First-principles data

Formula  Symmetry  System  Theory  Remark  Average electron effective mass [m₀]  lab value
c-BP  -  -  r²SCAN+D3(BJ)  -  0.30  electron mass 0.67 m_e (zincblende, 300 K)
zinc-blende AlP  F-43m  -  DFT (LDA)  -  0.31  -
GaB2N2P  No. 119  +3.6% biaxial strain in the (001) plane  DFT (r2SCAN)  doubtful  0.42  -
cadmium telluride (CdTe)  -  +2.4% biaxial strain in the (001) plane  DFT-PBE  -  0.05  unstrained CdTe (F-43m): electron mass 0.11 m_e (298 K)
B3N2P  No. 119  -  AM05  -  0.41  -
rock-salt BaSe  Fm-3m  -1% uniaxial strain along [110]  DFT-PBEsol  doubtful  0.39  -
cubic BaCl2  No. 225  at 6 GPa  DFT-PBEsol  -  0.80  -
indium phosphide (InP)  -  +2% biaxial strain in the (111) plane, other dimensions held  DFT (r2SCAN)  -  0.06  unstrained InP (F-43m): electron mass 0.08 m_e (300 K)
potassium palladium bromide (K2PdBr4)  No. 123  -  WC  -  0.78  -
zircon-type HfSiO4  -  -  GLLB-SC  doubtful  2.26  -
cubic BAs  No. 216  at 6 GPa  DFT-PBEsol  -  0.29  -
ordered Sc0.5Al0.5N  No. 123  -  DFT-PBE  -  0.24  -